DFT results

1. second intermediate in the aqueous cleavage of the Si-Si bond of Si(OH)3-SiH3 (a cluster model of silicon) by water (helped by F⁻), 3 further explicit waters, etchant at 1 mol/L, associative path; at this point: with the bond broken and a new group on the center: B3LYP-D4/C-PCM Si-Si distance (bond to the leaving group) 4.587 Å